DFT results

Crystal & Space group & observed & Method & Result \\
\hline
CrGeO₄ & I4₁md, No. 109 & - & r2SCAN+U & theoretical density 5.56 g/cm³; energy above the lowest-energy combination of other phases 22 meV atom⁻¹; D(EF) 0.04 per eV per atom \\
TcCrK₂O₆ & Fm3̄m, No. 225 & - & DFT-r2SCAN & theoretical density 4.74 g/cm³; energy above the lowest-energy combination of other phases 124 meV atom⁻¹; cohesive energy Ec 4.74 eV/atom \\
Be₈Co₁₇Nb₄Si₁₁ & R3m, No. 160 & - & DFT-r2SCAN & theoretical density 6.64 g/cm³; energy above the lowest-energy combination of other phases 71 meV atom⁻¹; cohesive energy Ec 5.17 eV/atom; D(EF) 0.16 per eV per atom \\
Na3As-type trilithium phosphide & - & density 1.44 g/cm³ (hexagonal, calculated from X-ray cell) & r2SCAN+rVV10 & theoretical density 1.48 g/cm³; energy above the lowest-energy combination of other phases -111 meV atom⁻¹; cohesive energy Ec 2.89 eV/atom \\
Cu₅Pb₂O₈ & Imm2, No. 44 & - & DFT-r2SCAN & theoretical density 6.93 g/cm³; energy above the lowest-energy combination of other phases 63 meV atom⁻¹; cohesive energy Ec 4.00 eV/atom \\
AlMnY & P4/nmm, No. 129 & - & DFT-r2SCAN & theoretical density 4.35 g/cm³; energy above the lowest-energy combination of other phases 58 meV atom⁻¹; cohesive energy Ec 3.97 eV/atom; D(EF) 0.49 per eV per atom \\
ordered CdTe₀.₅Se₀.₅ & R3m, No. 160 & - & rev-vdW-DF2 & theoretical density 5.59 g/cm³; energy above the lowest-energy combination of other phases 16 meV atom⁻¹ \\
Cu₂YO₄ & I4₁/a, No. 88 & - & DFT-PBE & theoretical density 5.94 g/cm³; energy above the lowest-energy combination of other phases -32 meV atom⁻¹; cohesive energy Ec 5.05 eV/atom; D(EF) 0.12 per eV per atom \\
sodium ferrite & I4̄2d, No. 122 & NaFeO2 (phase not stated): density 4.05 g/cm³ & r2SCAN+U+rVV10 & theoretical density 3.47 g/cm³ \\
Lu₂TaO₈As & I4̄, No. 82 & - & DFT-r2SCAN & theoretical density 8.71 g/cm³ \\
BaAgSb & P-6m2 & - & DFT-r2SCAN & theoretical density 6.36 g/cm³; energy above the lowest-energy combination of other phases 10 meV atom⁻¹; cohesive energy Ec 3.41 eV/atom \\
SnRhKBr₆ & R3, No. 146 & - & vdW-DF-cx & theoretical density 4.74 g/cm³; energy above the lowest-energy combination of other phases 17 meV atom⁻¹ \\
Rb2Pt3O4 & R-3m & - & r2SCAN+rVV10 & theoretical density 7.87 g/cm³; energy above the lowest-energy combination of other phases 146 meV atom⁻¹; cohesive energy Ec 4.30 eV/atom \\
yttrium orthoborate & C222₁, No. 20 & - & DFT-r2SCAN & theoretical density 5.08 g/cm³; energy above the lowest-energy combination of other phases 144 meV atom⁻¹; cohesive energy Ec 7.00 eV/atom \\
Re₅W₃Ta₈S₂ & P4mm, No. 99 & - & DFT-r2SCAN & theoretical density 16.66 g/cm³; energy above the lowest-energy combination of other phases 71 meV atom⁻¹; cohesive energy Ec 7.76 eV/atom; D(EF) 0.44 per eV per atom \\
YKGeS₄ & P2₁, No. 4 & - & r2SCAN+rVV10 & theoretical density 3.14 g/cm³; energy above the lowest-energy combination of other phases -22 meV atom⁻¹; cohesive energy Ec 4.56 eV/atom \\
calcium perchlorate & P1̄, No. 2 & Ca(ClO4)2 (Pbca): density 2.651 g/cm³ (298 K) & DFT-r2SCAN & theoretical density 2.43 g/cm³; cohesive energy Ec 3.15 eV/atom \\
In₅NaSe₄S₄ & F4̄3m, No. 216 & - & r2SCAN+rVV10 & theoretical density 4.97 g/cm³; energy above the lowest-energy combination of other phases 82 meV atom⁻¹; cohesive energy Ec 3.42 eV/atom \\
Ni₄CuO₅ & C2/m, No. 12 & - & r2SCAN+rVV10 & theoretical density 6.94 g/cm³; cohesive energy Ec 4.91 eV/atom \\
Ti4Ta3V & Im-3m & - & DFT-r2SCAN & theoretical density 9.43 g/cm³; energy above the lowest-energy combination of other phases 155 meV atom⁻¹; cohesive energy Ec 5.78 eV/atom; D(EF) 1.64 per eV per atom \\
LuIr2Ge & I41/amd & - & DFT-PBE & theoretical density 14.11 g/cm³; energy above the lowest-energy combination of other phases 92 meV atom⁻¹; cohesive energy Ec 6.34 eV/atom; D(EF) 0.48 per eV per atom \\
IrLaI & P3̄m1, No. 164 & - & HSE06+D3 & theoretical density 8.42 g/cm³ \\
PtIrCo₆ & Fm3̄m, No. 225 & - & DFT-r2SCAN & theoretical density 12.68 g/cm³; energy above the lowest-energy combination of other phases 25 meV atom⁻¹; cohesive energy Ec 5.18 eV/atom; D(EF) 0.68 per eV per atom \\
Ag₂RuO₆As & P1̄, No. 2 & - & DFT-PBEsol & theoretical density 6.25 g/cm³ \\